Simulation summary

We ran LAK on r²SCAN geometries on an O atom (bonded to 1 In, 1 Ga and 1 Zn; 3.64 Å from the defect) at an O vacancy (charge 0; the missing O was bonded to 2 In and 1 Zn; nearest metals Zn at 1.7 Å, In at 1.9 Å, In at 2.4 Å, Zn at 2.9 Å and Zn at 3.1 Å) in a-InGaZnO4 (cooling rate 270 K/ps) (remark: such values missed their lab check; a learned potential made the glass; the sign means little, as η is near 1) and found that its ¹⁷O quadrupolar coupling constant C_Q is 4.27 MHz.